[r2SCAN] SnAu4CuMg2 [R-3m, #166]: ⟨V_Bader⟩(Mg) = 5.6 Å3, ⟨V_Bader⟩(Cu) = 12.2 Å3, ⟨V_Bader⟩(Au) = 24.3 Å3, ⟨V_Bader⟩(Sn) = 19.9 Å3